According to DFT-HSE06, W2SrBaO8 [I-4] (remark: doubtful: it includes the strain energy of another functional's geometry) has an enthalpy of mixing ΔH_mix from the I41/a end members BaWO4 and SrWO4 of 9.338 meV per atom.